Bi2CsO6V (P2_1/m) | r²SCAN+rVV10 | calculated density: 6.39 g cm⁻³ | decomposition energy (negative if stable): 45 meV atom⁻¹ | atomization energy per atom: 4.73 eV per atom
Mo7Si3 (I-4m2) | DFT-r2SCAN | net spin moment: 0.00 μB/atom
CaMgRh2O5 (Pmc21) | DFT-r2SCAN | calculated density: 6.04 g cm⁻³ | decomposition energy (negative if stable): 40 meV atom⁻¹ | atomization energy per atom: 5.12 eV per atom
NiS (Fm-3m) | DFT-r2SCAN | calculated density: 5.37 g cm⁻³ | decomposition energy (negative if stable): 37 meV atom⁻¹ | atomization energy per atom: 4.25 eV per atom [expt.: NiS (millerite, R3m): density = 5.5 g/cm³ (specific gravity); NiS (phase not stated): cohesive energy = 189 kcal/mol]